RPBE run on NaAu9Zn3 (C2/m), (001) surface, slab: large finished: adsorption energy of H by RPBE = 0.282 eV, adsorption energy of CO by RPBE = -0.16 eV, adsorption energy of H less that of CO by RPBE = 0.45 eV
RPBE run on DyNi4As2 (P42/mnm) finished: adsorption energy of H by RPBE = -0.57 eV